First-principles data

r2SCAN+rVV10 gives PbCeCl6 in P-31c, #163 a net magnetic moment μ of 0.00 μ_B/atom.
r2SCAN+U+rVV10 gives InVI3 in R3c a net magnetic moment μ of 0.00 μ_B/atom.
r2SCAN meta-GGA predicts that YbCd2P2 in P-3m1, #164 has a theoretical E_gap of 0.00 eV.
r2SCAN meta-GGA gives CeMoC2 in Pnma, #62 a rigidity modulus of 112.6 GPa and a modulus of elasticity in tension of 287 GPa.
r2SCAN meta-GGA predicts that Ti5SiSb2 in I4/mcm, #140 has a cell volume per atom of 17.3 A^3/atom.
DFT (PBE) gives SrSnS3 in Pnma, #62 a theoretical density of 4.30 g/cm³, a signed distance to the hull of all other phases (positive above) of 27 meV per atom and an energy of cohesion of 3.89 eV per atom.
PBE linear response, mean field predicts that C14 FeBe2 in P63/mmc (transition: Curie) has a mean-field Curie temperature from linear-response theory of 1418 K.
r2SCAN+rVV10 gives (C3H7ON)(CH4ON2)3 in P-1, #2 a net magnetic moment μ of 0.00 μ_B/atom.
DFT (PBE) gives La2GeTe in R-3m, #166 a theoretical density of 6.05 g/cm³, an energy of cohesion of 4.93 eV per atom and a N(EF) of 0.15 per eV per atom.
r2SCAN meta-GGA predicts that KRh2O4 in Pm, #6 has a theoretical density of 5.10 g/cm³, an energy of cohesion of 4.46 eV per atom and a N(EF) of 0.45 per eV per atom.
r2SCAN+rVV10 predicts that Lu(IO3)(SO4) in P-1 has a net magnetic moment μ of 0.00 μ_B/atom.
DFT (PBE) predicts that La2CrO6 in C2/c, #15 has a formation enthalpy of -2.83 eV per atom.
r2SCAN+U+rVV10 predicts that zircon-type yttrium chromate(V) has a theoretical density of 4.34 g/cm³ and a signed distance to the hull of all other phases (positive above) of -7 meV per atom.
r2SCAN meta-GGA gives LiIr2Al in Fm-3m, #225 a cell volume per atom of 12.7 A^3/atom.
LDA, by a search for non-collinear orders predicts that Mn2Ge in I4/mmm, #139 has a net magnetisation with non-collinear spins allowed of 2.57 μB per formula unit.
r2SCAN+U predicts that SrFe2O3Cl2 in Immm, #71 has a cell volume per atom of 17.0 A^3/atom.
HSE06 hybrid DFT predicts that Pd3S4Cl2 in C2/m, #12 has a theoretical minimum vertical gap between the valence and conduction bands of 1.82 eV.
r2SCAN meta-GGA predicts that La3Ir9Pb2B4 in P6/mmm, #191 has a cell volume per atom of 16.3 A^3/atom.
r2SCAN meta-GGA predicts that EuOs2Si2 in I4/mmm, #139 has a bulk modulus K of 131 GPa.
r2SCAN meta-GGA gives Sr3Sb2O8 in R-3m, #166 a theoretical density of 5.14 g/cm³ and an energy of cohesion of 4.87 eV per atom.
r2SCAN meta-GGA gives RbBaFe4As4 in P4/mmm, #123 a max. atomic moment of 2.93 μ_B, a volume magnetization μ0M of 0.00 T, an absolute DOS spin polarization at EF of 0.0 % and an energy advantage of parallel spin alignment over the best alternative arrangement of -276 meV per magnetic atom.
HSE06+D3 gives Lu2Po3 in R-3m, #166 a formation enthalpy of -1.16 eV per atom.
DFT (PBE) predicts that EuCo5P3 in Cmcm has a formation enthalpy of -0.74 eV per atom.
r2SCAN+U predicts that NiTiIrO6 in P312, #149 has a theoretical E_gap of 0.00 eV.
r2SCAN+rVV10 gives CaBe2Sb2 in P-3m1, #164 a cell volume per atom of 21.9 A^3/atom.
DFT (PBE) gives manganese trifluoride (MnF3) in Fd-3m, #227 a theoretical density of 2.63 g/cm³, a signed distance to the hull of all other phases (positive above) of 23 meV per atom, an energy of cohesion of 4.27 eV per atom and a N(EF) of 0.24 per eV per atom. In experiments on MnF3 (C2/c), the cohesive energy is 4.12 eV per atom (heats of formation). In experiments on MnF3 (triclinic, distorted rhombohedral, P-1), the density is 3.66 g/cm³ (powder, X-ray diffraction).
r2SCAN meta-GGA gives Nb3Ru5B2 in P4/mbm, #127 a theoretical density of 10.08 g/cm³, a signed distance to the hull of all other phases (positive above) of -57 meV per atom, an energy of cohesion of 6.83 eV per atom and a N(EF) of 0.20 per eV per atom.
DFT (PBE) gives sodium cobalt phosphate (NaCoPO4) in Aem2, #39 a net magnetic moment μ of 0.00 μ_B/atom.
r2SCAN+rVV10 gives Ba2BiTaN2 in P21/m (no spin) a bulk modulus K of 43 GPa.
DFT (PBE) predicts that Mg7Bi in P-6m2, #187 has a theoretical density of 3.29 g/cm³, a signed distance to the hull of all other phases (positive above) of 31 meV per atom, an energy of cohesion of 1.67 eV per atom and a N(EF) of 0.43 per eV per atom.
DFT (PBE) gives Ce2Cd2Ga6Sb9 in P-3m1, #164 a formation enthalpy of -0.32 eV per atom.
r2SCAN+rVV10 gives RbAgTe2 in I4/mmm a net magnetic moment μ of 0.00 μ_B/atom.